Calculated properties

## Ca₂Mg₃Au₂Ga in Cm, no. 8, (010) surface plane, 6.5 Å thick film
SOGGA results
vacuum work function: 3.28 eV